First-principles data

DFT-LDA predicts that Y4Al2O9 in P21/c (compare: mixture) has a computed band gap in LDA of 4.37 eV.
DFT (r2SCAN) predicts that Sc5As4Te in R-3m has a shear modulus of 58 GPa and a Young's modulus of 141 GPa.
DFT (r2SCAN) predicts that V4Mn3Os in Pmmm has a bulk modulus of 119 GPa.
r2SCAN+rVV10 gives K3YF6 in P21/c a density of 2.94 g/cm³, an energy above competing phases of 34 meV/atom and a cohesive energy of 4.84 eV/atom.